{"compound": "interstitially P-doped Σ3 (111)[1-10] symmetric tilt GB in bcc W", "system": "one P atom per 0.17 nm² of GB area, tension normal to the GB at 0 K, lateral lattice parameters fixed, 30-site bicrystal, minimum width 4.5 Å, GB spacing 14 Å, strain relative to the length of the clean bicrystal", "method": "DFT (r2SCAN)", "remark": "a rearranged structure's, as its atoms slid first", "distance between the W-W neighbours that the load stretches most (at the highest stress) [Å]": 3.58, "radius of the largest void, to the nearest nucleus (at the highest stress) [Å]": 2.3, "largest lateral slip between neighbouring atoms (at the highest stress) [Å]": 0.5}